crystal  symmetry  theory  remark  energy of mixing from Cs2CuMnCl6 and Cs2CuMnI6 in the I4/mmm structure [meV/atom]
MnCuCs2I5Cl  Fmm2  TM  doubtful: it includes the strain energy of another functional's geometry  11.42